Simulation summary

Crystal; Space group; System; Method; Remark; Result
β-PbO; Pbcm; +2.4% biaxial strain in the (100) plane; r²SCAN+rVV10; -; m_e* 0.35 m₀
AsS₂; P3̄m1; -; OFR2; -; calculated VBM–CBM gap 0.0 eV
Sr₃Ru₂O₇; I4/mmm; -2.4% (001) biaxial strain; DFT (PBEsol); doubtful; "energy difference ΔE with respect to the unstrained lattice 3.319 meV per atom; mean biaxial stress (tension positive) -4.274 GPa"
Ti₃Co₂Si₃; Cmcm; uniaxial [010] strain of -1.2%; PET-OMat-S (machine-learned potential); -; "energy difference ΔE with respect to the unstrained lattice 1.120 meV per atom; axial stress under uniaxial loading (tensile positive) -2.196 GPa"